Computed values

Q: What does HSE06 on r2SCAN geometries give for an O atom (bonded to 3 Ga; 3.30 Å from the defect) at an O vacancy (charge +2; the missing O was bonded to 1 In and 2 Ga; nearest metals Ga at 2.2 Å, Ga at 2.4 Å, Ga at 2.8 Å, Ga at 2.8 Å and In at 2.9 Å) in amorphous In-Ga oxide (In:Ga = 1:5) (remark: such values missed their lab check; a learned potential made the glass)?
A: The oxygen-17 quadrupolar coupling C_Q is 4.40 MHz.